Computed values

orthorhombic PtOF2 in Pca2_1, #29, holes by HSE06 + SOC (remark: The holes are so heavy that they may hop rather than move in bands, which the calculation assumes) => largest ratio of power factor to scattering time at 300 K 7.2 ×10¹⁰ W/(m K² s), largest ratio of power factor to scattering time at 600 K 10 ×10¹⁰ W/(m K² s), largest ratio of power factor to scattering time at 900 K 11 ×10¹⁰ W/(m K² s)
rhombohedral EuOF in R-3m, #166, evaluated at temperature T = 300 K by r²SCAN => κ_lat (a axis) 9.3 W/m·K, lattice thermal conductivity along the b axis 9.3 W/m·K, c-axis phonon thermal conductivity kph 6.3 W/m·K
orthorhombic In2S3 in Cmc2_1, #36 by r2SCAN+rVV10 => mean In on-site force constant 142 N/m, mean S on-site force constant 125 N/m
tetragonal ZrOTe in P4/nmm, #129, evaluated at temperature T = 600 K by r2SCAN+rVV10 => κ_lat (a axis) 6.8 W/m·K, lattice thermal conductivity along the b axis 6.8 W/m·K, c-axis phonon thermal conductivity kph 1.0 W/m·K